Simulation summary

Crystal; Case; Theory; Remark; Core-level In 3d binding-energy shift (relative to its element's mean in the defect-free film) [eV]
amorphous InGaZnO4; "In atom (neighbours O at 2.12, 2.13, 2.16, 2.35 and 2.48 Å; H at 1.88 Å; nearest metal Ga at 3.08 Å; 1.88 Å from the defect) at interstitial H (charge -1; as H on metal; nearest metals In at 1.9 Å, Ga at 2.0 Å, Zn at 2.6 Å, Ga at 3.1 Å and Zn at 3.4 Å)"; HSE06 ΔSCF on r2SCAN geometries; "not checked against measurements; a learned potential made the glass; usually not the lowest form at this charge; without the cell's charged background, about 0.2 eV higher per unit of positive charge"; -0.04